cubic Mg4Ag3PdSb4 [P-43m] / PET-OMAD-S (machine-learned potential) / polycrystalline shear modulus in the Voigt-Reuss-Hill approximation 20.68 GPa / VRH-averaged elastic modulus E 56.20 GPa / max. Γ phonon freq. (computed cell) 212.3 cm⁻¹ / ΔH_mix relative to MgPdSb (F-43m) and MgAgSb (F-43m) -4.768 meV per atom / ν (Hill average) 0.359 / isotropic aggregate VP 3.840 km s⁻¹
tetragonal Cd3STe2 [I-4m2] / DFT (PBEsol) / compression modulus 47 GPa